First-principles data

Task: estimate the PBE result for Fe$_2$O$_6$Sr$_3$Zn (space group P4/mmm).
Answer: magnetization M 0.54 μB/atom

Task: estimate the PBE+U result for Li$_4$O$_6$ReV (space group C2/c).
Answer: magnetization M 0.33 μB/atom